Simulation summary

Task: estimate the rev-vdW-DF2 on r2SCAN+rVV10 geometries result for the reaction Si-CH3 + HF → Si-F + CH4 of one molecule with one Si-CH3 bond in porous OSG (SiCOH) network of composition Si₂₇C₁₈O₄₅H₅₄ with three Si atoms for every two methyl groups (at one 1.84 Å bond picked for a low product, with the attacked Si bonded to 3 O and 1 C, and the leaving C to 3 H and 1 Si at angles of 109°, 111° and 113° to the bond) (remark: the same calculation in r2SCAN+rVV10 missed its lab check on reaction energies; the glass is a bond-switching model).
Answer: final-state energy relative to the free reactant molecule and pristine glass (by-product in the gas phase, negative if exoergic) -1.57 eV